Calculations on the (121) surface of YFeRu in Imma with r2SCAN yield a surface energy of 1.80 J/m^2. Calculations on a (10-1)-oriented surface of GaLiBr4 in P21/c, monoclinic with r2SCAN+rVV10 yield a surface energy of 0.19 J/m^2. Calculations on a (100)-oriented surface of Zn3Pr in Pnma, orthorhombic with r2SCAN yield a surface energy of 1.10 J/m^2. With r2SCAN, we obtain for a (110)-oriented surface of TcW4 in I4/m, tetragonal a surface energy of 3.61 J/m^2. With r2SCAN, we obtain for the (110) surface of Mn2Co4SiAs in P21/m a surface energy of 1.29 J/m^2. Calculations on the (110) surface of WCoBe in Imma with r2SCAN yield a surface energy of 3.39 J/m^2. Calculations on the (110) surface of TaPtCu in Pnma with r2SCAN yield a surface energy of 2.14 J/m^2. Calculations on a (210)-oriented surface of Mn5TcCr4H10 in P4/m, tetragonal with r2SCAN yield a surface energy of 1.45 J/m^2. With r2SCAN, we obtain for a (001)-oriented surface of Cu3BaO4 in Cmmm, orthorhombic a surface energy of 0.58 J/m^2. With r2SCAN, we obtain for a (311)-oriented surface of WNa2S4 in Fd-3m, cubic a surface energy of 0.29 J/m^2. With r2SCAN, we obtain for the (10-14) surface of Ca2C2Te in R-3m a surface energy of 0.17 J/m^2. Calculations on a (221)-oriented surface of WTa3 in Pm-3n, cubic with r2SCAN yield a surface energy of 2.90 J/m^2. With r2SCAN, we obtain for a (110)-oriented surface of GaTlK2O4 in I-4, tetragonal a surface energy of 0.81 J/m^2. Calculations on a (102)-oriented surface of AgHFNO3 in P212121, orthorhombic with r2SCAN yield a surface energy of 0.21 J/m^2. With r2SCAN+U, we obtain for a (0001)-oriented surface of RuInNi2O6 in R3, rhombohedral a surface energy of 1.16 J/m^2. Calculations on a (02-21)-oriented surface of Ti6NiN7 in R-3, rhombohedral with r2SCAN yield a surface energy of 1.71 J/m^2. With r2SCAN+rVV10, we obtain for a (010)-oriented surface of CoMnO4H in Pm, monoclinic a surface energy of 2.01 J/m^2. With r2SCAN, we obtain for a (111)-oriented surface of Co5Mo6Si7 in Cmcm, orthorhombic (no spin) a surface energy of 2.47 J/m^2. With r2SCAN+U, we obtain for a (100)-oriented surface of V3Al2SiO8 in Amm2, orthorhombic (remark: may be polar) a surface energy of 2.01 J/m^2. Calculations on a (112)-oriented surface of PtNi4Co3 in Pmmm, orthorhombic with r2SCAN yield a surface energy of 2.12 J/m^2. Calculations on a (111)-oriented surface of Ti4Sr3Si16N28 in P-43m, cubic with r2SCAN yield a surface energy of 1.73 J/m^2. With r2SCAN, we obtain for the (210) surface of MnIrBe2 in Fm-3m a surface energy of 2.50 J/m^2. Calculations on the (113) surface of TiMnCo4Ge2 in P4/mmm with r2SCAN yield a surface energy of 2.32 J/m^2. With r2SCAN, we obtain for a (001)-oriented surface of IrFeCaSi2 in I-4m2, tetragonal a surface energy of 1.38 J/m^2. With r2SCAN+rVV10, we obtain for a (011)-oriented surface of TlKBr4 in Pnma, orthorhombic a surface energy of 0.15 J/m^2. With r2SCAN, we obtain for a (001)-oriented surface of RhPd3Se4 in P2/m, monoclinic a surface energy of 0.47 J/m^2. Calculations on the (101) surface of Co2SiB in P21 with r2SCAN yield a surface energy of 1.78 J/m^2. With r2SCAN, we obtain for a (010)-oriented surface of HfCuNaS3 in Cmcm, orthorhombic (remark: may be polar) a surface energy of 0.75 J/m^2. Calculations on the (001) surface of WGe2 in Pnma with r2SCAN yield a surface energy of 1.88 J/m^2. Calculations on a (0001)-oriented surface of Zn3Mg5CaP6 in P31m, trigonal with r2SCAN yield a surface energy of 0.70 J/m^2. Calculations on the (210) surface of Mn2CoBe in P42/mnm with r2SCAN yield a surface energy of 2.18 J/m^2. Calculations on a (021)-oriented surface of AlPt6Li3 in Cmmm, orthorhombic with r2SCAN yield a surface energy of 1.40 J/m^2.